- Ce1 S3 Sc1 (Pnma): r2SCAN shifted to the HSE06 gap refractive index at 589 nm (along a) 2.59, refractive index at 589 nm (along b) 2.57, refractive index at 589 nm (along c) 2.55
- Ba3SrPu2O9 (C2/m): r2SCAN shifted to the HSE06 gap refractive index at 589 nm (nearly perpendicular to the bc plane) 2.10, refractive index at 589 nm (at 3° from c) 2.10, refractive index at 589 nm (along b) 2.12
- In2 Mg2 S4 Se1 (P-3m1): r2SCAN+rVV10 shifted to the HSE06 gap refractive index at 589 nm (across c) 2.45, refractive index at 589 nm (along c) 2.83
- As1 O6 Rb1 U1 (C2/c): r2SCAN shifted to the HSE06 gap refractive index at 589 nm (along c) 1.67, refractive index at 589 nm (along b) 1.70, refractive index at 589 nm (perpendicular to the bc plane) 1.74
- C9H8OS (P212121): r2SCAN+rVV10 shifted to the HSE06 gap refractive index at 589 nm (along a) 1.74, refractive index at 589 nm (along b) 2.18, refractive index at 589 nm (along c) 1.68
- Bi1 Cl1 Mg1 S2 (C2/m): r2SCAN shifted to the HSE06 gap+SOC refractive index at 589 nm (at 34° from c) 2.56, refractive index at 589 nm (at 34° from a) 2.95, refractive index at 589 nm (along b) 3.05
- Ce2 Mn1 O2 Te2 (C2/m): r2SCAN shifted to the HSE06 gap refractive index at 589 nm (at 18° from b) 2.86, refractive index at 589 nm (at 34° from a) 2.92, refractive index at 589 nm (at 5° from c) 3.09
- Ag1 Cu1 Hg1 Se4 Si1 (I-4): r2SCAN shifted to the HSE06 gap refractive index at 589 nm (across c) 3.24, refractive index at 589 nm (along c) 3.15
- lithium tetramolybdate (Li2Mo4O13) (P-1): r2SCAN shifted to the HSE06 gap refractive index at 589 nm (at 5° from a) 2.14, refractive index at 589 nm (at 30° from c) 2.19, refractive index at 589 nm (at 28° from b) 2.22
- Sr2B5O9(OH) (P21/c): r2SCAN shifted to the HSE06 gap refractive index at 589 nm (along b) 1.59, refractive index at 589 nm (along a) 1.63, refractive index at 589 nm (perpendicular to the ab plane) 1.64
- (O2)SnF5 (C2): r2SCAN+rVV10 shifted to the HSE06 gap refractive index at 589 nm (at 8° from a) 1.54, refractive index at 589 nm (along b) 1.72, refractive index at 589 nm (nearly perpendicular to the ab plane) 2.01
- Cl2 F2 Hg1 Rb2 (I4/mmm): r2SCAN+rVV10 shifted to the HSE06 gap refractive index at 589 nm (across c) 1.66, refractive index at 589 nm (along c) 1.77
- K3GdBr3Cl3 (R3): r2SCAN+rVV10 shifted to the HSE06 gap refractive index at 589 nm (across c) 1.61, refractive index at 589 nm (along c) 1.60
- H2 Se1 Zr1 (R3m): r2SCAN shifted to the HSE06 gap refractive index at 589 nm (across c) 2.87, refractive index at 589 nm (along c) 3.77
- B2 Ba1 O6 Pb1 (R-3): r2SCAN shifted to the HSE06 gap refractive index at 589 nm (across c) 1.93, refractive index at 589 nm (along c) 1.80
- ferroferric oxide (Fe3O4) (Imma): r2SCAN+U shifted to the HSE06 gap refractive index at 589 nm (along a) 2.28, refractive index at 589 nm (along b) 2.46, refractive index at 589 nm (along c) 2.28 [lab value: Fe3O4 (Fd-3m): refractive index = 2.42 (at 589 nm, 298 K)]
- Ag1 Au1 Br2 Cl4 Cs2 (I4/mmm): r2SCAN+rVV10 shifted to the HSE06 gap refractive index at 589 nm (across c) 1.22, refractive index at 589 nm (along c) 2.43
- Ag2SnF8 (C2/m): r2SCAN shifted to the HSE06 gap refractive index at 589 nm (along b) 1.76, refractive index at 589 nm (at 33° from c) 1.76, refractive index at 589 nm (at 21° from a) 1.94
- Na4 Pm3 S8 Y1 (R-3m): r2SCAN shifted to the HSE06 gap refractive index at 589 nm (across c) 2.40, refractive index at 589 nm (along c) 2.25
- Cs4 Sc1 Se8 Y3 (R-3m): r2SCAN+rVV10 shifted to the HSE06 gap refractive index at 589 nm (across c) 2.50, refractive index at 589 nm (along c) 2.40
- Al(SH)S (Pm): r2SCAN+rVV10 shifted to the HSE06 gap refractive index at 589 nm (along b) 2.06, refractive index at 589 nm (at 38° from a) 2.09, refractive index at 589 nm (at 38° from c) 2.09
- CaBiIn2O6 (R3): r2SCAN shifted to the HSE06 gap refractive index at 589 nm (across c) 2.42, refractive index at 589 nm (along c) 1.98
- ZrNF (R-3m): r2SCAN shifted to the HSE06 gap refractive index at 589 nm (across c) 2.47, refractive index at 589 nm (along c) 2.30
- F8 Mn2 Zr1 (I-4): r2SCAN+U shifted to the HSE06 gap refractive index at 589 nm (across c) 1.58, refractive index at 589 nm (along c) 1.57